Calculated properties

Task: estimate the DFT (PBEsol) result for Gd incorporated on the Si sublattice (GdSi) in 4H-silicon carbide (#186) (4H polytype, quasicubic silicon site, -1 charge state) (remark: from a small supercell, whose images affect the defect strongly).
Answer: distance from Gd to C (the 3 nearest C) 2.21 Å, stretching force constant between Gd and C (the 3 nearest C) 13.0 eV/Å², distance from Gd to C (the 4th nearest C) 2.25 Å and stretching force constant between Gd and C (the 4th nearest C) 11.2 eV/Å²